dissociation of adsorbed Rh(C₂H₅)F into adsorbed Rh(C₂H₅) and F on the Al/Rh-terminated RhAl(110) surface / rev-vdW-DF2 (remark: this method puts whole depositions too far uphill) / reaction energy with each species adsorbed separately -0.32 eV
the reaction CCCC* → CCC* + C* on Ir(211) / RPBE//rev-vdW-DF2 (remark: not checked against measurements) / reaction energy with each species adsorbed separately -0.27 eV
NH₂/NH-terminated amorphous Si₃N₄ (4.3 NH₂/nm², 4.3 NH/nm²), reaction Ru(tmm)(CO)3 → Ru(tmm)(CO)2* + CO (Ru(tmm)(CO)3 = tricarbonyl(trimethylenemethane)ruthenium) at a full inhibitor layer of benzenethiol (bound by PhSH + NH2* → C6H5S* + NH3; 3.4 per nm²), 1.16 nm² periodic slab model / HSE06-D3(BJ)//r2SCAN+rVV10 (remark: not checked against measurements; its edge-sharing tetrahedra may be unusually reactive; one patch of a glass that a learned potential made; the slab has a lower form) / reaction energy from the separated reactants to the adsorbed products 2.50 eV / reaction energy including product desorption, relative to the separated reactants 2.67 eV
H-transfer step from adsorbed SiHF₃ to the Rh(111) surface, SiHF₃* → SiF₃* + H* / r2SCAN+rVV10//rev-vdW-DF2 (remark: not checked against measurements; the slab's lower magnetic state isn't used) / reaction energy with each species adsorbed separately -1.57 eV
reaction between the adsorbates Al(N(CH₃)₂) and H that leaves one Al adatom and surface-bound HN(CH₃)₂ on NiAl(110) terminated by aluminum and nickel / RPBE//rev-vdW-DF2 (remark: this method puts whole depositions too far uphill) / reaction energy with each species adsorbed separately 0.89 eV
surface decomposition of AlHCl₂* to AlHCl* + Cl* on the Al termination of Al₃Ta(110) / optB88-vdW//rev-vdW-DF2 (remark: this method puts whole depositions too far uphill) / reaction energy with each species adsorbed separately 0.57 eV
amorphous HfO2 with 6.7 OH per nm², reaction OH* + Hacac → acac* + H2O (Hacac = acetylacetone (enol)), 1.19 nm² cell / optB88-vdW//r2SCAN+rVV10 (remark: not checked against measurements; one patch of a glass that a learned potential made) / reaction energy from the separated reactants to the adsorbed products -1.27 eV / reaction energy including product desorption, relative to the separated reactants -0.56 eV / energy required to desorb the gaseous product 0.71 eV
reaction TiBr4* + Si* → TiBr3* + SiBr* on Si-terminated C54-TiSi2(111) / RPBE//rev-vdW-DF2 (remark: this method puts whole depositions too far uphill; the surface itself rearranges) / reaction energy with each species adsorbed separately -0.18 eV
H-transfer step from adsorbed CH₂C to the Ru(0001) surface, CH₂C* → CHC* + H* / optB88-vdW//rev-vdW-DF2 (remark: not checked against measurements) / reaction energy with each species adsorbed separately 0.03 eV
methyl-terminated amorphous SiO₂ with residual OH (2.8 Si-CH₃ and 1.4 OH per nm²), a model of SiOCH, reaction O-H* + SiHCl3 → O-SiCl3* + H2, 1.45 nm² periodic slab model / rev-vdW-DF2//r2SCAN+rVV10 (remark: not checked against measurements; one patch of a glass that a learned potential made; the slab may have a lower form) / reaction energy from the separated reactants to the adsorbed products -1.29 eV / reaction energy including product desorption, relative to the separated reactants -1.20 eV / energy required to desorb the gaseous product 0.09 eV
the reaction Al(CH3)3Cl* + MoO2Cl* → Al(CH3)2Cl* + MoO2(CH3)Cl* on Mo(321) / rev-vdW-DF2 (remark: this method puts whole depositions too far uphill) / reaction energy with each species adsorbed separately -0.76 eV
clean Cu(111), reaction CoCp2 → Co(C5H5)* + C5H5* (CoCp2 = bis(cyclopentadienyl)cobalt), 0.88 nm² periodic slab model / r2SCAN+rVV10 (remark: not checked against measurements) / reaction energy from the separated reactants to the adsorbed products -1.71 eV
hydroxyl-covered (0001) face of hexagonal La₂O₃ with an areal density of 10.0 OH nm⁻², reaction O-H* + O-HfCl3* → (O)2HfCl2* + HCl (later ligand exchange; following O-H* + HfCl4 → O-HfCl3* + HCl; the grafted Hf is bonded to one O and two OH of the surface), 1.20 nm² simulation cell / r2SCAN+rVV10 (remark: not checked against measurements) / energy change of reaction, final state = separated products 2.18 eV / reaction energy to the separated products at the best site found 1.80 eV / energy of reaction to the adsorbed products (desorption not included) 1.69 eV / energy of desorption of the gaseous product 0.48 eV
F–H bond cleavage in adsorbed HF, leaving F* and H*, on NiSi₂(111) with Si termination / r2SCAN+rVV10//rev-vdW-DF2 (remark: not checked against measurements) / reaction energy with each species adsorbed separately -1.89 eV
Al(C₂H₅)₂(acac)* → Al(C₂H₅)₂* + acac* on IrAl(110) (Al/Ir termination), acac: acetylacetonate / rev-vdW-DF2 (remark: this method puts whole depositions too far uphill; a bond is so stretched that an adsorbate may be little more than its pieces) / reaction energy with each species adsorbed separately 0.47 eV
the reaction Ta(NH)Cl4* → Ta(NH)Cl3* + Cl* on N-terminated ε-TaN(10-11) / rev-vdW-DF2 (remark: this method puts whole depositions too far uphill; a bond is so stretched that an adsorbate may be little more than its pieces) / reaction energy with each species adsorbed separately -1.28 eV